First-principles data

Calculations on MgNi4O8 [R-3m] (element: Ni) with PBEsol+U+V (U and V by linear response) yield a band gap calculated with PBEsol+U+V of 1.39 eV.
Calculations on Dy₂MnSbO₇ [Imma] (element: Mn) with PBEsol+U+V (U and V by linear response) (remark: 4f levels left out) yield a band gap calculated with PBEsol+U+V of 1.13 eV.